{"compound": "Si jump along O-Si⁴⁺-O around site 1 of the -3.0%-strained Si(001)/SiO2 interface model B (Si-O-Si bond angles of 123° and 150°)", "method": "HSE06", "formation energy referenced to the atom in crystalline Si [eV]": 4.51, "hop reaction energy (EFS − EIS) [eV]": -0.840, "energy barrier for the hop [eV]": 0.46}
{"compound": "Ge migration along the Si⁰-Si²⁺-O path at the Si(110)/SiO2 interface under -0.1% strain (model D, entry 25, Si-Si bond length 2.35 Å, Si-O-Si bond angle 134°)", "method": "PET-MAD (a learned potential)", "formation energy referenced to the atom in crystalline Si [eV]": 2.28}
{"compound": "As hopping along Si³⁺-O-Si³⁺ at a rough Si(001)/SiO2 interface (across 21: Si-O-Si 146°)", "method": "HSE06", "formation energy referenced to the atom in crystalline Si [eV]": 4.42, "hop reaction energy (EFS − EIS) [eV]": -0.570, "energy barrier for the hop [eV]": 0}
{"compound": "Si⁰→Si¹⁺→O hop of boron at the (001)-oriented Si/SiO2 interface (structural model A, entry no. 29, Si–Si = 2.37 Å, Si–O–Si = 141°) with -1.2% applied strain", "method": "r2SCAN (VASP, relaxed, arrangements: 3, force limit: 0.01)", "formation energy referenced to the atom in crystalline Si [eV]": 2.81}
{"compound": "S diffusion step along Si³⁺-O-Si⁴⁺ linkage no. 12 (θ(Si-O-Si) = 136°) at the model C (110) Si/SiO2 interface", "method": "HSE06", "formation energy referenced to the atom in crystalline Si [eV]": 2.88, "hop reaction energy (EFS − EIS) [eV]": -0.110, "energy barrier for the hop [eV]": 0.87}
{"compound": "P diffusion step along O-Si⁴⁺-O (site 113, θ(Si-O-Si) = 148°, 147°) in an amorphous SiO2 network with a VO defect", "method": "HSE06 (VASP, on relaxed structures, arrangements: 3)", "formation energy referenced to the atom in crystalline Si [eV]": 3.20}
{"compound": "Ga jump along Si(0)-Si(2+)-O in model A of the SiO2/Si(001) interface (entry 57, with Si-Si bond length 2.32 Å and Si-O-Si bond angle 148°)", "method": "HSE06 (VASP, on relaxed structures, hybrid on mesh: True)", "formation energy referenced to the atom in crystalline Si [eV]": 2.99}
{"compound": "across-type hop 12 of one Si atom along Si²⁺–O–C at the Si(110)–SiO2 boundary (model D, 134° Si–O–Si bridge with its Si³⁺ replaced by C)", "method": "HSE06 (CP2K, on relaxed structures, auxiliary basis: admm-tz2p)", "formation energy referenced to the atom in crystalline Si [eV]": 2.49}
{"compound": "Mg hopping along O-Sn(for Si⁴⁺)-O at a Si(110)/SiO2 interface, model A (around 20: Si-O-Si 139° and 135°)", "method": "r2SCAN (VASP, on a learned potential's structure, spin orbit: False)", "formation energy referenced to the atom in crystalline Si [eV]": -5.71}